Simulation summary

compound & symmetry & method & electronic permittivity by r2SCAN & measured \\
\hline
Ga3AsSe3 & Cm & r²SCAN & 7.94 & - \\
Ag2PdCl5 & P-1 & r²SCAN & 13.38 & - \\
Sr$_{2}$LuAsO$_{6}$ & C2/m & r²SCAN & 3.89 & - \\
K$_{2}$PtTe$_{2}$ & Immm & r²SCAN & 6.46 & - \\
LuGeSe$_{3}$ & R$\bar{3}$ & r²SCAN & 6.88 & - \\
KMgAs & P4/nmm & r²SCAN & 5.88 & - \\
LuBi(BO$_{3}$)$_{2}$ & R$\bar{3}$ & r²SCAN & 3.89 & - \\
Sc3SeI7 & P3m1 & r²SCAN & 5.25 & - \\
NaGaBr$_{2}$Cl$_{2}$ & Cmcm & r²SCAN & 2.83 & - \\
Sn$_{2}$SF$_{2}$ & Imm2 & r²SCAN & 6.79 & - \\
CsRb$_{2}$BiF$_{6}$ & P2$_{1}$ & r²SCAN & 2.23 & - \\
ferroelectric KH$_{2}$PO$_{4}$ & - & r²SCAN & 2.24 & KH2PO4 (I-42d): electronic permittivity 2.28 (single crystal, at 500 nm, in the basal plane, square of index near 500 nm, not long-wavelength limit) \\
KBH$_{4}$ & Pm$\bar{3}$n & r²SCAN & 1.79 & - \\
Y2NCl3 & Ibam & r²SCAN & 4.08 & - \\
Tl$_{3}$BrF$_{2}$ & Cmcm & r²SCAN & 3.87 & - \\
Na2MgH4 & I4/mmm & r²SCAN & 3.09 & - \\
Ca(HSO4)2·H2O & C2/c & r²SCAN & 2.24 & - \\
Na5LiSb2 & Pmmn & r²SCAN & 6.95 & - \\
ordered K$_{0.5}$Na$_{0.5}$Cl & I4$_{1}$/amd & r²SCAN & 2.34 & - \\
LiTlO2 & I41/amd & r²SCAN & 5.93 & - \\
KSbSe$_{2}$ & C2/c & r²SCAN & 6.25 & - \\
Sr$_{3}$(CN$_{2}$)NCl & P3m1 & r²SCAN & 3.91 & - \\
BaAlBO$_{4}$ & P31c & r²SCAN & 3.02 & - \\
LiSnF3 & R3m & r²SCAN & 2.98 & - \\